As_{O} in bixbyite In2O3 (No. 206) (charge +1, atom: In with 4 O at 2.08 to 2.18 Å and 1 As at 2.40 Å, 2.4 Å from the defect) was studied in r2SCAN ΔSCF (remark: such values missed their lab check, which had only other elements), where its indium 3d core-electron binding energy minus its value at the same site in the defect-free lattice equals 0.34 eV, its In 3d BE shift referenced to the mean over In sites in the pristine host equals 0.35 eV, its In 3d BE shift due to initial-state effects, relative to the same lattice site in the pristine bulk equals 0.71 eV and its core-hole screening component of the indium 3d XPS chemical shift vs. the same crystallographic site in the defect-free crystal equals -0.37 eV.
Within r2SCAN ΔSCF, an In atom (neighbours O at 2.05, 2.15, 2.17 and 2.21 Å; H at 1.81 Å; nearest metal Zn at 3.20 Å; 1.81 Å from the defect) at an O vacancy holding one H (charge +1; as H on metal; the missing O was bonded to 2 In and 1 Zn; nearest metals In at 1.9 Å, In at 2.0 Å, In at 3.2 Å, Zn at 3.4 Å and In at 3.4 Å) in a-InGaZnO4 at a low density of 5.53 g/cm³ (remark: not checked against measurements; a learned potential made the glass; includes a lasting rearrangement of the glass; without the cell's charged background, about 0.2 eV higher per unit of positive charge) is found to have an In 3d BE shift vs. mean In BE of the defect-free film of -0.11 eV.
An In atom (with a share of the trapped electrons; neighbours O at 2.09, 2.12 and 2.28 Å; nearest metal Zn at 2.53 Å; 2.9 Å from the defect) at interstitial H (charge -1; as a hydroxyl; nearest metals Zn at 2.6 Å, Zn at 2.6 Å, Ga at 2.6 Å, Ga at 2.6 Å and In at 2.9 Å) in amorphous In-Ga-Zn oxide (In:Ga:Zn = 1:1:2) was studied in LAK ΔSCF on r2SCAN geometries (remark: not checked against measurements; a learned potential made the glass; metals trap two of the electrons, and in HSE06 such forms are almost never as stable as charge +1; includes a lasting rearrangement of the glass; without the cell's charged background, about 0.2 eV higher per unit of positive charge), where its In 3d BE shift vs. mean In BE of the defect-free film equals -0.28 eV.
An In atom (neighbours O at 2.10, 2.23, 2.24, 2.30 and 2.35 Å; H at 1.85 Å; nearest metal In at 3.12 Å; 1.85 Å from the defect) at an O vacancy holding one H (charge +1; as H on metal; the missing O was bonded to 3 In and 1 Zn; nearest metals In at 2.0 Å, In at 2.4 Å, In at 2.5 Å, Zn at 2.9 Å and In at 3.4 Å) in amorphous In-Ga-Zn-O (In:Ga:Zn = 5:1:3) was studied in r2SCAN ΔSCF (remark: not checked against measurements; a learned potential made the glass; the structure isn't a minimum in HSE06; without the cell's charged background, about 0.2 eV higher per unit of positive charge), where its In 3d BE shift vs. mean In BE of the defect-free film equals -0.05 eV.
An In atom (neighbours O at 2.07, 2.14, 2.20 and 2.21 Å; H at 1.81 Å; nearest metal Zn at 2.94 Å; 1.81 Å from the defect) at interstitial H (charge -1; as H on metal; nearest metals In at 1.8 Å, Zn at 2.3 Å, Zn at 2.6 Å, Zn at 2.7 Å and In at 3.2 Å) in amorphous In-Zn-O with In:Zn = 1:1 was studied in HSE06 ΔSCF on r2SCAN geometries (remark: not checked against measurements; a learned potential made the glass; usually not the lowest form at this charge; without the cell's charged background, about 0.2 eV higher per unit of positive charge), where its In 3d BE shift vs. mean In BE of the defect-free film equals -0.49 eV.
An In atom (bonded to 4 As at 2.62 Å; 8.1 Å into the In0.5Ga0.5As from the interface) in a stack of fully strained In0.5Ga0.5As epilayer on InP(001) was studied in HSE06 ΔSCF (remark: atoms' shifts narrowly missed their lab check; one small model of the interface; the alloy is an ordered stand-in), where its In 3d core-electron binding energy shift (ΔCEBE), with the In0.5Ga0.5As interior average set to zero equals -0.01 eV.
Within r2SCAN ΔSCF, an In atom (neighbours O at 2.09, 2.14, 2.16, 2.16, 2.29 and 2.33 Å; nearest metal Zn at 2.99 Å) in amorphous In-Ga-Zn-O (In:Ga:Zn = 4:2:3) (defect-free, quenched sample 3) (remark: not checked against measurements; a learned potential made the glass) is found to have an In 3d BE shift vs. mean In BE of the defect-free film of -0.41 eV.
Within LAK ΔSCF on r2SCAN geometries, an In atom (neighbours O at 2.12, 2.12, 2.14, 2.15, 2.17 and 2.36 Å; nearest metal Zn at 3.13 Å) in amorphous In-Ga-Zn-O (In:Ga:Zn = 1:3:2) (defect-free, quenched sample 2) (remark: not checked against measurements; a learned potential made the glass) is found to have an In 3d BE shift vs. mean In BE of the defect-free film of -0.42 eV.